Relaxed structures from a DFT study of the gas-phase ligand exchange MoI4 + SiH3N(CH3)2 → Mo(N(CH3)2)I3 + SiH3I

They can include metastable forms and fragments. Learned potentials proposed many of the starting structures.

The reactants' complex (2 C, 9 H, 4 I, 1 Mo, 1 N and 1 Si atoms, triplet), relaxed in ωB97X-D3(BJ):
18
pbc="F F F"
Mo -1.032 1.755 0.163
I 1.211 2.862 -0.452
I -1.65 1.195 2.594
I -2.595 0.937 -1.701
I -2.234 4.059 0.299
C -0.805 -1.454 0.186
H -1.415 -1.338 1.092
H -1.471 -1.5 -0.683
H -0.239 -2.397 0.25
N 0.127 -0.299 0.062
C 1.139 -0.427 1.147
H 1.749 -1.336 1
H 1.797 0.45 1.154
H 0.63 -0.5 2.117
Si 1.013 -0.433 -1.507
H 0.365 0.33 -2.585
H 0.996 -1.883 -1.838
H 2.414 -0.019 -1.299
